Computed values

Q: What does r²SCAN+rVV10 give for the removal of one surface atom as GeBr4(g) on clean rutile GeO2(110) surface after O → 2 Br exchange at 2.8 O sites per nm² (1.07 nm² cell) (remark: not checked against measurements; an upper bound; sensitive to the slab's thickness)?
A: The lowest removal energy found among the sites, with any ligands supplied by the surface is 2.44 eV.

Task: estimate the GGA-PBEsol result for W diffusion along the coincidence interface of Ir(111) with Ti-terminated TiN(111) (matched at 16:13 surface cells, rotated by 13.9°, TiN strained by 0.8% and 0.8%) (remark: the same calculation in r2SCAN missed its lab check; an idealized interface; metastable, as the host can rebuild around the defect).
Answer: E(W_Ir + V_Ir pair) − E(most stable W state there) 1.51 eV

Task: estimate the r²SCAN+rVV10 result for the band of the Si-N stretch of NH2 bonded to Si (mixed with the motion of the slab's own bonds; the lower in wavenumber of 2 such; one mode per cell) at the reacting site after the step N-H* + Hf(NEtMe)4 → N-Hf(NEtMe)3* + HNEtMe on β-Si3N4(0001) with 6.0 NH2 and 6.0 NH per nm² (1.5 nm² cell) (remark: such values missed their lab check in r2SCAN+rVV10; the product may have lower forms; less sure, as it couples to atoms that were held).
Answer: harm. freq. 812 1/cm and harmonic wavenumber after deuteration (H → D) 778 1/cm

Task: estimate the optB88-vdW//rev-vdW-DF2 result for the reaction BH3* → BH2* + H* on Mo(110) precovered with 2.3 acac per nm² (1.75 nm² cell, acac: acetylacetonate) (remark: the same calculation in rev-vdW-DF2 missed its lab check on clean surfaces' barriers; the layer rearranges into a higher form than its reference, and a lower one may exist; the layer has a lower arrangement that the search missed; the barrier may be too high, as the path starts above the reactants' lowest state).
Answer: reverse barrier height, Eb,rev, from products at infinite separation on the surface 0.43 eV

Task: estimate the r²SCAN ΔSCF on HSE06 geometries result for an O atom (bonded to 2 Al at 1.77 to 1.90 Å and 1 Ga at 1.86 Å; 0.4 Å into the amorphous Al2O3 from the interface) in a stack of amorphous InGaZn4O7 capped with amorphous Al2O3 (remark: atoms' shifts narrowly missed their lab check; one small model of the interface).
Answer: O 1s core-level shift with respect to the mean binding energy in the a-Al2O3 interior 0.68 eV

Q: What does DFT-LDA give for the layered Ruddlesden-Popper perovskite Sr4Hf3O10 ((001) film at 0% biaxial strain, space group P21/c, the ideal Ruddlesden-Popper cell's axes a ≤ b) (remark: not checked against measurements; the Ruddlesden-Popper cell can't hold tilts that may lower it)?
A: The cell length a is 4.044 Å, the cell parameter along the b axis is 4.044 Å, the length of lattice vector c is 28.646 Å, the volume per f.u. is 234.20 Å3, the average bond angle at anions shared by neighboring octahedra is 156.9 ° and the maximum deviation of the cell angles from 90° is 0.3 °.

Q: What does GGA-PBEsol give for the band of the Si-O stretch of OH bonded to Si (mixed with the bend of OH bonded to Si; motion of the slab's own bonds; the highest in wavenumber of 3 such; one mode per cell) at the reacting site after the step O-H* + SiMe3Cl → O-SiMe3* + HCl on SiO2 (amorphous, surface OH: 4.1 nm⁻²) (1.5 nm² cell) (remark: not checked against measurements; one small patch, and a learned potential made the glass; the product may have lower forms)?
A: The IR intensity per cell with the field normal to the surface is 2.8 km/mol.

Q: What does harmonic transition-state theory on optB88-vdW//rev-vdW-DF2 give for the reaction Cu(hfac)(vtms)* → Cu(hfac)* + vtms* on Al-terminated θ-CuAl2(001) precovered with 1.6 CH3CH(CH2)CH3 per nm² (1.83 nm² cell, hfac: hexafluoroacetylacetonate, vtms: vinyltrimethylsilane, SiC5H12) (remark: the same calculation in rev-vdW-DF2 missed its lab check on clean surfaces' barriers; the layer has a lower arrangement that the search missed; the barrier may be too high, as the path starts above the reactants' lowest state; the saddle has no imaginary mode on a rigid slab; the layer rearranges into a lower form than its reference; may be too fast, as any rise to the separated fragments isn't counted)?
A: The log10 k_fwd (s⁻¹) at 200 °C is 3.4, the log10 k_fwd (s⁻¹) at 300 °C is 5.2, the log10 k_fwd (s⁻¹) at 400 °C is 6.4 and the log10 of the reactive sticking probability at 300 °C, assuming no blocking by the layer is 0.0.

Task: estimate the detailed balance with unit sticking on RPBE//rev-vdW-DF2 result for AlH2(dmap) adsorbed on Al/Cu-terminated η2-CuAl(001) (axes b < c < a) (dmap: 1-dimethylamino-2-propoxide) (remark: the same calculation in rev-vdW-DF2 missed its lab check on binding energies).
Answer: log10 k_des(200 °C) in s⁻¹ 4.7, log10 k_des(300 °C) in s⁻¹ 7.1 and log10 k_des(400 °C) in s⁻¹ 8.8

Q: What does LAK on r²SCAN geometries give for a Ga atom (with a share of the trapped electrons; neighbours O at 1.90, 1.93 and 1.98 Å; nearest metal Zn at 2.46 Å; 1.5 Å from the defect) at an O vacancy (charge 0; the missing O was bonded to 1 Ga and 2 Zn; nearest metals Ga at 1.5 Å, Zn at 1.5 Å, Zn at 1.9 Å, Ga at 3.0 Å and Zn at 3.3 Å) in amorphous oxide of Ga and Zn in the atomic ratio 1:2 (remark: such values missed their lab check; a learned potential made the glass)?
A: The C_Q(⁷¹Ga) is -26.1 MHz and the quadrupolar asymmetry parameter ηQ is 0.68.

Task: estimate the HSE result for the point defect Si_B in c-BN (charge 0, spin 1/2, about C3v symmetry, nucleus: B with 4 N at 1.55 to 1.57 Å, 2.58 Å from the atom with the most spin, mean of 3 alike) (remark: this charge is never the stable one; the cell is far too small for this state; in a test radical the isotropic part was over 25% off the all-electron value).
Answer: ¹¹B Fermi contact term A_iso -0.31 MHz and ¹¹B anisotropic hyperfine constant b (A∥ = a + 2b) 0.69 MHz

Task: estimate the r²SCAN + T-matrix result for the point defect Pt_In in bixbyite In2O3 (space group Ia-3) (S6-symmetric In site, charge +1) (remark: not checked against measurements; the defect's scattering is probably a little low; a charged defect's resonance can depend on the cell's size).
Answer: lowest resonance frequency in phonon scattering from the phase shifts, including broad resonances 3.7 THz

Task: estimate the HSE result for the Ni_i–S_Si center in diamond cubic Si (charge +1, spin 1/2, about C1 symmetry, nucleus: Ni with 1 S at 2.22 Å and 5 Si at 2.28 to 2.57 Å, part of the defect and with the most spin) (remark: transition-metal guests' couplings missed their lab check; much of the isotropic part may be the PAW potential's error; the orbital term is left out, and may be large).
Answer: ⁶¹Ni isotropic hyperfine coupling constant a_iso -110 MHz

Task: estimate the r²SCAN ΔSCF on HSE06 geometries result for a Zr atom (bonded to 5 O at 1.93 to 2.17 Å; 2.0 Å from the defect's centre; 1.4 Å into the amorphous ZrO2 from the interface) at an O vacancy (charge +2; 0.3 Å into the amorphous ZrO2 from the interface) in a stack of amorphous SiO2 capped with amorphous ZrO2 (remark: atoms' shifts narrowly missed their lab check; one small model of the interface; includes a wider rearrangement of the stack; atoms move off their sites).
Answer: Zr 3d BE shift vs. the same atom without the defect 0.97 eV

Q: What does r²SCAN ΔSCF on r²SCAN+rVV10 geometries give for a W atom (bonded to 6 F, and to O of the surface) of intact adsorbed WF6 on AlN(10-10), with one OH on each top Al and one H on each top N (coverage 1.08 per nm²) (remark: its lab check passed, but had no case like this; the surface is metastable, as it has a lower form; partly dissociated, with a bond stretched by over 18%; its calibration, in a metal, may not carry over; at best metastable, as a reacted form is lower; a bond of the surface opens; less sure, as electrons probably drifted into a level that the hole pulls down; functionals disagree widely; less sure for a transition metal in a compound)?
A: The EB(W 4f7/2) (adsorbate-free surface E_vac = 0, calibrated to one experimental line) is 42.32 eV.

Task: estimate the r²SCAN+rVV10 result for an antiparallel bilayer of GaSe-type AlSe on HfSe2 midway between AbC AccA and AbC BaaB stacking (sites lettered from the bottom, anions in capitals, strained to a common lattice) (remark: not checked against measurements).
Answer: energy relative to AbC AccA stacking 18.30 meV per unit cell, distance from the top atomic plane of the lower layer to the bottom atomic plane of the upper layer 3.378 Å and electrostatic potential difference (vacuum above minus vacuum below) 61.5 mV

Task: estimate the PBE0-D3(BJ) on r²SCAN+rVV10 geometries result for the reaction Ga-O + H2S → Ga-SH + H-O of one molecule with one Ga-O bond in a-Ga2O3 (at one 1.91 Å bond picked for a low transition state, with the attacked Ga bonded to 5 O, and the leaving O to 3 Ga at angles of 120° and 121° to the bond) (remark: a learned potential made the glass).
Answer: theoretical gamma-point energy gap of the simulation cell before exposure to the molecule 4.58 eV and theoretical zone-center band gap of the supercell with the intact molecule next to the reaction site 3.87 eV

Task: estimate the PBEsol with a finer k-mesh on r²SCAN+rVV10 geometries result for a shorted metal-ferroelectric-metal structure of Pca2_1 Hf0.5Zr0.5O2(001) with Ag(111) as top and bottom electrodes (8 cation planes thick, ordered alloy, fcc Ag strained to fit the film, abrupt single-domain model, polarization counted from cubic fluorite) (remark: the same calculation in HSE06 missed its lab check).
Answer: electron Schottky barrier height with polarization pointing toward the interface 2.01 eV and depth of the valence-band maximum below the electrode Fermi level (P toward the interface) 2.03 eV

Task: estimate the PBEsol ΔSCF on r²SCAN+rVV10 geometries result for a Cl atom (bonded to 3 Ta of the surface) of the adsorbed product of the step BCl3 → BCl2* + Cl* on clean Ta(110) (coverage 0.81 per nm²) (remark: not checked against measurements; the product may have lower forms).
Answer: Cl 2p3/2 BE shift (after adding the work function of the surface without adsorbates, reference: Cl attached to B in BCl3 vapor) -2.23 eV

Q: What does r²SCAN give for an H atom (neighbours Ga at 1.68 Å (which has 2 O), In at 1.94 Å (5 O); nearest O at 2.69 and 2.74 Å) at an O vacancy holding one H (charge 0; as H on metal; the missing O was bonded to 2 In and 1 Ga; nearest metals Ga at 1.7 Å, In at 2.0 Å, In at 2.4 Å, Ga at 3.3 Å and Zn at 3.4 Å) in a-InGaZnO4 obtained at a quenching rate of 3 K ps⁻¹ (remark: not checked against measurements; a learned potential made the glass; it may ionize in a larger cell; this form is never the stable one in HSE06)?
A: The isotropic ¹H HFCC is 48.5 MHz, the ¹H HFCC (smallest-magnitude principal component) is 42.4 MHz, the intermediate-magnitude principal value of the ¹H hyperfine tensor is 43.2 MHz and the ¹H hyperfine interaction along the principal axis of strongest coupling is 59.9 MHz.

Task: estimate the ωB97M-V//ωB97X-D3(BJ) result for the reaction Cr(C6H6)(CO)2(g) + e⁻ → Cr(CO)2⁻(g) + C6H6(g) (remark: not checked against measurements; a ground state's spin is unsure; spin-contaminated).
Answer: thermodynamic energy threshold E_thr at 0 K 1.27 eV

Task: estimate the DD-r²SCAN result for the point defect In_Hf in ferroelectric orthorhombic HfO2 (net spin 0 μB at charge -1 and 1 μB at charge -2) (remark: one charge is never the lowest (negative U); such values missed their lab check).
Answer: Franck–Condon shift dFC in charge state -1, from the geometry of charge state -2 1.36 eV, Huang–Rhys S of the final charge state -1 after a vertical transition at the geometry of charge state -2 28, effective phonon energy ħΩ in charge state -1, along the -1/-2 configuration coordinate 43 meV, effective phonon energy ħΩ in charge state -2, along the -1/-2 configuration coordinate 32 meV and emission bandwidth at 0 K for hole capture by a center of charge -2 0.61 eV

Q: What does r²SCAN+rVV10 give for rock-salt AlN co-doped with 25 at.% Zn and 25 at.% Sn (cation basis) (stress-free, one quasi-random Al24Zn12Sn12N48 cell)?
A: The effective coordination number around N is 5.6 and the mean bond length around N is 2.111 Å.

Q: What does r²SCAN with HSE06 band edges + a polaron self-interaction correction give for the point defect Ca_B in Al7 B1 N8 (space group Cm) (an ordered alloy) (remark: such peaks were too low in GaN; this method missed its lab check on levels)?
A: The PL peak position for radiative electron capture by the 0 charge state is 3.42 eV.

Q: What does transition-state theory on HSE06-D3(BJ)//r²SCAN+rVV10 give for the etch step (*Ge)2(*GeH)Ge(OH) + HF(g) → (*Ge)(*GeH)GeF(OH) + *GeH (HF breaking the Ge-Ge back bond) on Ge(100)-(2×1) surface with one OH and one H per dimer (all OH on the same side of the dimer row) (at the Ge that starts bonded to O at 1.80, Ge at 2.44, Ge at 2.45 and Ge at 2.52 Å, whose 2.44 Å bond breaks, 1.28 nm² cell) (remark: r2SCAN+rVV10 missed its lab check on barriers)?
A: The log10 of the elementary-step rate per free surface site in s⁻¹ from the gas at p = 1 Torr and T = 250 °C is -9.3, the log10 of the elementary-step rate per free surface site in s⁻¹ from the gas at p = 1 Torr and T = 600 °C is -4.6, the log10 of the rate constant in s⁻¹ for reaction from the adsorbed state at 25 °C is -19.5, the log10 of the rate constant in s⁻¹ for reaction from the adsorbed state at 250 °C is -5.6 and the log10 of the rate constant in s⁻¹ for reaction from the adsorbed state at 600 °C is 1.8.

Q: What does r²SCAN give for an O atom (bonded to 2 In and 2 Zn; 3.82 Å from the defect) at an O vacancy holding one H (charge -1; as H on metal; the missing O was bonded to 2 In and 2 Zn; nearest metals In at 1.7 Å, In at 2.0 Å, Zn at 2.3 Å, Zn at 2.9 Å and Ga at 3.6 Å) in amorphous multicomponent oxide with In, Ga and Zn cations in a mole ratio of 5:1:3 (remark: not checked against measurements; a learned potential made the glass; it may ionize in a larger cell; metals trap two of the electrons, and in HSE06 such forms are almost never as stable as charge +1; without the cell's charged background, about 0.2 eV higher per unit of positive charge; with the core hole its sign may differ)?
A: The initial-state O 1s core-level shift (CLS) from the mean O binding energy in the defect-free film is -0.23 eV and the O 1s binding energy shift in the initial-state approximation, relative to the same atom without the defect is 0.04 eV.

Q: What does HSE06 on r²SCAN geometries give for an O atom (bonded to 3 In and 1 Ga; 3.37 Å from the defect) at an O vacancy holding one H (charge +1; as H on metal; the missing O was bonded to 3 In and 1 Ga; nearest metals Ga at 1.8 Å, In at 2.2 Å, In at 2.3 Å, In at 2.8 Å and Ga at 3.4 Å) in amorphous oxide of In and Ga in the atomic ratio 3:1 (remark: such values missed their lab check; a learned potential made the glass)?
A: The ¹⁷O quadrupolar coupling constant C_Q is -3.29 MHz.

Task: estimate the LAK on r²SCAN geometries result for a Ga atom (bonded to 5 O; 3.90 Å from the defect) at an O vacancy (charge 0; the missing O was bonded to 1 In, 2 Ga and 1 Zn; nearest metals Ga at 1.5 Å, Zn at 1.8 Å, In at 2.3 Å, Ga at 2.8 Å and Zn at 3.1 Å) in amorphous multicomponent oxide with In, Ga and Zn cations in a mole ratio of 1:4:1 (remark: such values missed their lab check; a learned potential made the glass).
Answer: C_Q(⁷¹Ga) -21.3 MHz

Q: What does DD-PBE0 on HSE06 geometries give for Al on C's site next to interstitial C in C (space group Fd-3m) (charge -2, spin 1/2, about Cs symmetry, nucleus: C with 3 C at 1.40 to 1.43 Å and 1 Al at 1.80 Å, 1.4 Å from the atom with the most spin)?
A: The ¹³C Fermi contact term a is -24.7 MHz, the axial component b of the carbon-13 hyperfine tensor (A∥ = a + 2b) is -1.54 MHz and the Voronoi atomic spin population ρ is 0.000 electrons.

Q: What does r²SCAN+rVV10 give for polar orthorhombic (Pca21) ZrO2 with Ho on 6.25% of the cation sites and compensating vacancies on 1.56% of the O sites (stress-free, one quasi-random Zr30Ho2O63 cell)?
A: The cell volume per cation is 34.25 Å3 and the avg. polar displacement of anions vs. ideal fluorite lattice sites is 0.270 Å.

Q: What does GGA-PBEsol give for TaC (space group Fm-3m) (in tension along [111], other stresses relaxed)?
A: The Cauchy stress at 1% tensile strain is 4.66 GPa, the Cauchy stress at 2.5% tensile strain is 11.6 GPa, the Cauchy stress at 5% tensile strain is 22.7 GPa, the Cauchy stress at 7.5% tensile strain is 32.8 GPa and the Cauchy stress at 10% tensile strain is 42.2 GPa.

Task: estimate the rev-vdW-DF2 result for the dissociation of adsorbed H2O into OH* and H* on Rh(211) bearing 1.7 hexafluoroacetylacetonate per nm² (1.78 nm² cell, hfac: hexafluoroacetylacetonate) (remark: this method missed its lab check on clean surfaces' barriers; the layer has a lower arrangement that the search missed; counts from the reactant's rearranged layer; the search may have missed a lower arrangement of the layer; any barrier to entering the layer is left out).
Answer: ETS relative to the gas-phase reactant 0.03 eV